Relaxed structures from a DFT study of interstitial Ni at the P core of the 30° Shockley partial in InP (F-43m)

They can include metastable forms and reference structures, such as a clean host or a free molecule. Learned potentials proposed many of the starting structures, and made any amorphous part.

The defect in the dipole's cell (In288NiP288), relaxed in r2SCAN:
577
Lattice="22.3452 -20.4671 0.9988 21.172 20.4671 -0.9253 0 0 16.707" pbc="T T T"
P 13.03 9.825 -0.392
In 29.924 10.653 -0.357
In 27.561 7.219 -0.259
P 27.528 9.777 -0.263
In 15.458 10.653 -0.267
P 17.904 6.385 -0.22
P 25.154 6.371 -0.196
In 20.323 7.224 -0.188
P 20.295 9.781 -0.203
In 22.708 10.627 -0.202
P 15.48 13.21 -0.243
P 22.709 13.185 -0.161
In 25.116 14.036 -0.202
In 17.904 14.051 -0.168
In 17.972 3.829 -0.149
In 25.226 3.814 -0.135
P 17.974 16.607 -0.073
P 25.141 16.593 -0.111
In 20.397 17.472 -0.052
In 22.937 0.408 0.018
In 13.461 -2.971 0.203
In 27.999 -2.984 0.236
P 11.078 -3.84 0.331
P 30.536 -7.226 0.402
In 11.132 -6.397 0.406
P 32.98 -3.739 0.372
In 32.955 -6.317 0.491
P 8.744 -7.27 0.598
In 6.351 -2.976 0.75
In 35.421 -2.925 0.852
P 6.467 -0.435 1.02
In 4.138 0.489 1.007
P 42.967 -0.438 1.114
In 40.573 0.428 1.176
P 35.626 -0.394 1.283
P 4.455 3.023 1.305
In 6.909 3.867 1.473
In 35.935 3.887 1.518
P 6.944 6.419 1.503
P 35.98 6.438 1.548
P 33.531 3.124 1.689
In 9.383 7.234 1.658
In 31.157 7.284 1.692
P 31.141 9.83 1.71
In 11.809 10.69 1.68
P 11.92 2.981 1.781
P 14.268 6.408 1.784
P 28.773 6.382 1.823
P 16.668 9.798 1.832
In 26.318 10.619 1.833
In 28.833 3.822 1.887
In 14.329 3.854 1.874
P 21.532 6.369 1.906
In 16.691 7.241 1.861
In 23.944 7.215 1.893
P 23.91 9.772 1.882
In 19.088 10.638 1.884
P 19.1 13.196 1.923
P 26.307 13.174 1.872
In 21.515 14.047 1.936
P 31.268 -0.455 1.979
P 9.804 -0.445 2.039
P 19.186 2.973 1.956
P 26.433 2.964 1.957
In 21.601 3.813 1.969
P 21.57 16.606 2.034
In 23.978 17.481 1.998
P 24.176 -0.451 2.101
P 16.876 -0.421 2.094
In 19.296 0.419 2.088
In 26.576 0.409 2.069
In 12.146 0.451 2.119
P 21.928 -3.842 2.247
In 17.062 -2.973 2.244
P 19.542 -17.48 2.308
In 21.949 -16.618 2.276
P 19.588 -7.238 2.337
In 22 -6.396 2.336
P 14.658 -3.821 2.305
In 24.344 -3.003 2.267
In 33.513 0.658 2.332
P 22.02 -14.061 2.353
In 17.21 -13.19 2.396
In 24.435 -13.209 2.379
P 24.456 -10.651 2.391
P 17.21 -10.636 2.408
In 19.619 -9.793 2.373
In 26.879 -9.813 2.447
P 26.865 -7.254 2.397
In 14.738 -6.38 2.39
P 29.237 -3.84 2.359
In 9.881 -2.968 2.426
In 31.657 -2.951 2.397
In 12.368 -9.776 2.514
P 12.331 -7.214 2.503
In 29.285 -6.396 2.47
P 31.741 -10.663 2.587
P 34.172 -7.205 2.609
In 7.536 -6.448 2.7
In 36.607 -6.39 2.834
P 7.543 -3.904 2.772
P 36.664 -3.833 2.924
In 39.11 -3.004 3.021
P 2.99 -0.425 3.102
P 39.374 -0.456 3.244
In 0.598 0.436 3.169
In 7.71 0.434 3.157
In 36.984 0.377 3.351
P 8.107 2.955 3.563
P 37.109 2.96 3.571
In 34.779 7.28 3.643
In 10.58 3.736 3.803
In 32.388 3.983 3.803
P 10.592 6.322 3.765
P 32.355 6.511 3.785
P 13.014 9.796 3.786
In 29.934 10.636 3.813
In 13.01 7.224 3.852
In 27.563 7.225 3.912
P 27.53 9.78 3.91
In 15.44 10.642 3.91
P 15.46 13.205 3.935
P 15.548 2.977 3.984
P 30.043 2.964 3.962
In 17.969 3.822 4.035
In 25.222 3.812 4.037
P 17.901 6.378 3.96
P 25.158 6.369 3.977
In 20.32 7.22 3.99
P 20.292 9.777 3.973
In 22.706 10.623 3.974
P 22.709 13.182 4.014
In 17.885 14.044 4.013
In 25.117 14.033 3.973
In 30.125 0.385 4.106
P 22.819 2.961 4.064
P 17.943 16.601 4.118
P 25.156 16.594 4.065
In 20.361 17.466 4.129
P 27.735 -0.457 4.194
P 20.556 -0.439 4.165
In 15.679 0.425 4.195
In 22.959 0.408 4.171
P 18.299 -3.835 4.324
In 20.706 -2.991 4.32
P 13.259 -0.433 4.277
P 23.145 -17.473 4.364
In 18.328 -16.626 4.404
In 25.566 -16.609 4.388
In 20.809 -13.21 4.445
P 23.215 -7.248 4.436
In 18.372 -6.39 4.419
P 25.568 -3.858 4.377
In 13.468 -2.985 4.405
In 27.986 -2.999 4.422
P 18.4 -14.064 4.473
P 25.643 -14.052 4.476
P 20.823 -10.65 4.462
In 16.002 -9.791 4.499
In 23.239 -9.805 4.475
P 15.967 -7.237 4.462
In 25.637 -6.414 4.477
P 32.995 -3.724 4.548
In 28.064 -13.197 4.575
P 13.599 -10.639 4.569
P 28.102 -10.639 4.559
P 30.539 -7.215 4.582
In 11.121 -6.37 4.602
P 11.056 -3.79 4.563
In 30.529 -9.785 4.656
In 32.959 -6.306 4.669
P 8.746 -7.284 4.764
In 6.4 -3.058 4.901
In 35.462 -2.965 5.025
In 33.597 0.651 5.135
P 6.56 -0.501 5.158
In 4.185 0.439 5.213
P 42.88 -0.441 5.297
In 40.492 0.432 5.377
P 35.847 -0.467 5.487
P 4.435 2.987 5.479
In 6.866 3.849 5.612
In 35.96 3.896 5.673
P 6.936 6.399 5.673
P 35.984 6.446 5.721
In 9.375 7.216 5.823
P 11.855 2.892 5.949
P 33.573 3.102 5.861
In 31.149 7.282 5.893
P 31.139 9.823 5.894
In 11.802 10.681 5.853
In 14.286 3.8 6.041
In 28.82 3.822 6.029
P 14.239 6.364 5.958
P 28.764 6.381 5.995
In 16.667 7.218 6.033
P 16.654 9.778 6.004
In 26.315 10.602 6.008
P 26.299 13.155 6.048
P 19.202 2.973 6.132
P 26.423 2.961 6.129
In 21.613 3.816 6.147
P 21.536 6.37 6.082
In 23.947 7.21 6.066
P 23.906 9.765 6.058
In 19.076 10.622 6.059
P 19.091 13.181 6.096
In 21.504 14.034 6.108
P 16.985 -0.437 6.239
P 31.472 -0.384 6.183
In 19.376 0.422 6.248
P 21.554 16.593 6.2
In 23.959 17.462 6.165
P 24.144 -0.455 6.284
In 26.536 0.407 6.265
P 21.92 -3.843 6.424
In 17.104 -2.99 6.411
In 24.336 -3.005 6.446
In 12.129 0.383 6.448
P 19.522 -17.477 6.487
In 21.933 -16.614 6.456
P 22.012 -14.057 6.534
P 19.581 -7.237 6.515
In 21.995 -6.398 6.514
P 14.714 -3.863 6.459
P 29.261 -3.818 6.535
In 17.215 -13.188 6.57
In 24.429 -13.206 6.563
P 17.207 -10.633 6.586
P 24.456 -10.648 6.573
In 19.616 -9.793 6.551
In 26.882 -9.814 6.647
P 12.37 -7.298 6.627
P 26.874 -7.251 6.584
In 14.762 -6.417 6.558
In 31.684 -2.907 6.574
In 12.385 -9.843 6.665
In 29.294 -6.38 6.651
P 31.736 -10.678 6.761
P 34.166 -7.213 6.786
In 9.942 -3.162 6.784
In 7.537 -6.503 6.874
In 36.599 -6.398 7.024
P 7.546 -3.965 6.954
P 36.649 -3.841 7.133
In 39.087 -2.99 7.214
P 2.926 -0.442 7.249
In 7.721 0.444 7.199
In 0.554 0.438 7.311
P 39.318 -0.438 7.473
P 9.967 -0.691 7.573
In 36.924 0.458 7.61
P 8.111 2.935 7.698
P 37.105 3.014 7.763
In 34.771 7.265 7.826
P 10.586 6.32 7.934
In 10.585 3.741 7.975
In 32.371 3.893 7.953
P 32.361 6.446 7.955
In 13.006 7.219 8.024
P 13.011 9.791 7.96
In 29.921 10.613 7.996
P 15.561 2.977 8.149
P 30.003 2.993 8.129
P 17.902 6.386 8.132
In 27.558 7.206 8.094
P 20.287 9.776 8.15
P 27.521 9.761 8.089
In 15.44 10.632 8.086
P 15.467 13.193 8.111
In 25.102 14.006 8.148
In 30.174 0.446 8.211
P 22.823 2.96 8.244
In 17.977 3.835 8.201
In 25.228 3.811 8.218
P 25.152 6.365 8.157
In 20.322 7.221 8.164
In 22.701 10.615 8.15
P 22.695 13.17 8.19
In 17.891 14.041 8.187
P 25.114 16.56 8.234
P 27.779 -0.441 8.342
In 15.87 0.441 8.34
P 17.96 16.598 8.285
In 20.38 17.465 8.309
P 13.534 -0.488 8.39
P 20.554 -0.438 8.368
In 22.955 0.407 8.367
P 23.136 -17.477 8.539
P 18.302 -3.838 8.516
In 20.708 -2.99 8.504
In 18.337 -16.615 8.593
In 25.562 -16.621 8.562
In 20.808 -13.205 8.628
P 20.822 -10.646 8.642
P 23.215 -7.244 8.613
In 18.369 -6.394 8.602
P 25.574 -3.849 8.553
In 13.56 -3.045 8.572
In 27.994 -2.985 8.591
P 18.399 -14.054 8.655
P 25.642 -14.067 8.654
P 28.105 -10.69 8.748
In 15.993 -9.803 8.682
In 23.237 -9.802 8.656
P 15.964 -7.247 8.653
In 25.637 -6.407 8.655
P 11.25 -4.097 8.716
P 32.978 -3.742 8.728
In 28.081 -13.263 8.78
P 13.587 -10.649 8.763
In 30.523 -9.807 8.833
P 30.532 -7.234 8.76
In 11.193 -6.609 8.77
In 32.951 -6.322 8.847
P 8.753 -7.316 8.943
In 6.34 -3.093 9.032
P 6.304 -0.527 9.037
In 35.418 -2.926 9.208
In 4.017 0.453 9.389
P 42.95 -0.445 9.497
In 40.559 0.427 9.547
P 35.626 -0.394 9.639
P 4.42 2.97 9.667
P 10.046 -0.713 9.798
In 6.899 3.691 9.837
In 35.932 3.888 9.876
P 6.957 6.277 9.879
P 35.974 6.44 9.91
P 33.529 3.122 10.044
In 9.371 7.186 10.005
In 11.797 10.668 10.03
P 11.891 2.932 10.107
P 14.253 6.385 10.129
In 31.154 7.272 10.051
P 31.14 9.816 10.072
In 14.313 3.829 10.209
In 28.832 3.816 10.242
P 28.769 6.375 10.178
In 16.68 7.23 10.211
In 23.948 7.217 10.246
P 16.66 9.788 10.184
P 23.913 9.773 10.234
In 19.082 10.631 10.238
In 26.322 10.615 10.185
P 26.317 13.171 10.218
P 31.264 -0.457 10.332
P 19.199 2.976 10.305
P 26.432 2.961 10.312
In 21.611 3.82 10.321
P 21.537 6.374 10.258
P 19.095 13.19 10.277
In 21.51 14.038 10.29
In 12.268 0.415 10.384
In 26.574 0.408 10.426
P 21.568 16.598 10.388
In 23.98 17.454 10.356
P 16.983 -0.432 10.474
P 24.173 -0.448 10.463
In 19.374 0.426 10.459
In 21.943 -16.619 10.64
P 21.926 -3.839 10.606
In 17.114 -2.986 10.608
In 24.342 -2.999 10.623
P 19.535 -17.481 10.667
P 22.014 -14.062 10.713
In 24.431 -13.216 10.742
P 24.452 -10.658 10.749
In 19.612 -9.793 10.73
P 19.582 -7.237 10.696
In 21.995 -6.395 10.692
P 14.726 -3.862 10.683
P 29.231 -3.845 10.713
In 10.001 -3.173 10.701
In 33.51 0.655 10.688
In 17.205 -13.191 10.753
P 17.203 -10.636 10.769
In 26.88 -9.832 10.82
P 26.862 -7.269 10.758
In 14.766 -6.418 10.753
In 29.28 -6.401 10.826
In 31.651 -2.954 10.751
P 31.731 -10.703 10.938
In 12.39 -9.855 10.884
P 12.381 -7.313 10.887
In 7.83 0.095 10.871
P 34.164 -7.223 10.962
In 7.552 -6.464 11.036
P 7.585 -3.912 11.075
In 36.599 -6.4 11.188
P 36.658 -3.841 11.279
In 39.105 -3.009 11.381
P 3.004 -0.457 11.52
In 0.605 0.429 11.548
P 39.368 -0.461 11.613
In 36.979 0.375 11.714
P 37.105 2.96 11.929
P 8.203 2.72 11.987
In 34.78 7.275 12.017
P 10.595 6.308 12.113
P 32.353 6.51 12.145
P 13.013 9.79 12.138
In 10.64 3.726 12.182
In 32.387 3.982 12.16
In 13.015 7.218 12.203
In 29.93 10.648 12.169
P 15.552 2.983 12.324
P 30.042 2.963 12.318
P 17.906 6.383 12.308
P 25.159 6.372 12.333
In 20.325 7.225 12.341
In 27.564 7.227 12.268
P 20.298 9.782 12.325
P 27.53 9.782 12.266
In 15.44 10.64 12.263
In 22.713 10.629 12.327
P 15.461 13.203 12.288
In 25.134 14.038 12.323
P 22.82 2.965 12.419
In 17.975 3.827 12.377
In 25.223 3.815 12.392
P 22.723 13.189 12.365
In 17.887 14.043 12.369
P 25.196 16.602 12.407
P 13.321 -0.447 12.545
In 15.725 0.435 12.518
In 22.968 0.412 12.542
In 30.123 0.383 12.461
P 17.951 16.6 12.473
In 20.372 17.464 12.489
P 27.733 -0.457 12.551
P 20.569 -0.436 12.558
P 23.154 -17.48 12.723
P 25.565 -3.855 12.732
P 18.311 -3.836 12.707
In 13.493 -3.003 12.743
In 20.716 -2.988 12.688
In 18.324 -16.626 12.763
In 25.577 -16.62 12.759
P 18.395 -14.063 12.831
P 25.65 -14.067 12.834
In 20.802 -13.208 12.803
P 20.817 -10.649 12.819
In 23.232 -9.803 12.828
P 15.972 -7.24 12.844
P 23.211 -7.246 12.79
In 18.376 -6.391 12.786
In 25.632 -6.411 12.827
In 27.984 -2.999 12.776
P 28.112 -10.704 12.915
In 16.002 -9.793 12.867
P 30.536 -7.233 12.931
In 11.143 -6.429 12.944
P 11.106 -3.868 12.879
P 32.99 -3.732 12.899
In 28.097 -13.282 12.951
P 13.602 -10.646 12.967
In 30.525 -9.806 13.005
In 32.954 -6.316 13.02
P 8.74 -7.268 13.126
P 6.706 -0.509 13.149
In 6.452 -3.055 13.221
Ni 8.433 0.791 13.204
In 35.456 -2.97 13.379
In 33.594 0.65 13.488
In 4.325 0.464 13.566
P 42.897 -0.444 13.673
In 40.504 0.43 13.739
P 35.84 -0.472 13.844
P 4.489 2.995 13.842
In 35.959 3.896 14.033
P 6.98 6.294 14.049
In 6.967 3.7 14.05
P 35.985 6.445 14.09
P 33.573 3.101 14.217
In 9.386 7.209 14.179
In 31.148 7.297 14.249
In 11.804 10.681 14.205
P 11.904 2.979 14.321
P 14.262 6.395 14.31
P 31.136 9.841 14.252
In 14.332 3.838 14.397
In 28.821 3.828 14.384
P 21.535 6.372 14.435
P 28.766 6.388 14.351
In 16.688 7.237 14.386
In 23.947 7.215 14.421
P 16.668 9.795 14.357
P 23.91 9.771 14.413
In 19.09 10.635 14.412
In 26.318 10.612 14.364
P 19.108 13.193 14.448
P 26.302 13.166 14.404
P 9.609 -0.493 14.479
P 31.47 -0.386 14.536
P 19.193 2.976 14.484
P 26.425 2.965 14.485
In 21.608 3.816 14.5
In 21.523 14.046 14.461
In 24.002 17.476 14.514
P 16.931 -0.426 14.62
In 12.044 0.443 14.564
In 19.337 0.425 14.62
In 26.539 0.411 14.625
P 21.59 16.605 14.551
P 24.148 -0.452 14.652
P 19.527 -17.479 14.84
In 21.939 -16.618 14.812
P 14.687 -3.833 14.842
P 21.924 -3.841 14.791
In 17.086 -2.979 14.776
In 24.338 -3.002 14.804
P 22.013 -14.06 14.884
In 17.214 -13.186 14.93
In 24.428 -13.204 14.911
P 24.456 -10.647 14.919
In 19.616 -9.791 14.91
P 26.875 -7.253 14.925
P 19.584 -7.235 14.879
In 14.75 -6.39 14.924
In 21.996 -6.396 14.872
P 29.261 -3.821 14.886
In 9.845 -3.026 14.948
In 31.683 -2.909 14.926
P 17.208 -10.632 14.951
In 12.375 -9.799 15.049
In 26.884 -9.816 14.977
P 12.35 -7.246 15.03
In 29.295 -6.383 14.999
P 31.739 -10.685 15.11
P 34.166 -7.214 15.137
In 7.528 -6.458 15.24
P 7.506 -3.914 15.337
In 36.601 -6.397 15.376
P 36.651 -3.841 15.484
In 39.09 -2.991 15.566
P 3.032 -0.429 15.586
In 0.632 0.438 15.658
P 39.316 -0.439 15.824
In 36.924 0.455 15.961
P 37.11 3.009 16.116
P 8.244 2.949 16.208
In 34.768 7.284 16.186
In 32.372 3.899 16.306
P 10.628 6.396 16.299
P 32.362 6.453 16.307
In 10.653 3.84 16.375
In 13.045 7.262 16.382
P 15.552 2.988 16.512
P 30.006 2.997 16.482
In 8.561 0.405 16.572
In 30.179 0.45 16.565
P 22.818 2.963 16.599
P 13.271 -0.421 16.693
P 20.53 -0.436 16.73
P 27.786 -0.44 16.696
In 15.685 0.434 16.671
P 23.161 -17.473 16.886
In 18.34 -16.617 16.945
In 25.583 -16.607 16.921
P 18.286 -3.829 16.877
P 25.581 -3.848 16.904
In 20.696 -2.988 16.862
P 18.404 -14.057 17.008
P 25.651 -14.052 16.994
In 20.811 -13.206 16.979
P 20.828 -10.647 16.993
In 15.991 -9.786 17.04
In 23.242 -9.801 17.004
P 15.955 -7.229 17.013
P 23.222 -7.244 16.964
In 18.364 -6.386 16.96
In 25.642 -6.405 16.999
In 28.085 -13.232 17.089
P 28.108 -10.666 17.077
P 13.583 -10.625 17.13
In 30.53 -9.798 17.179
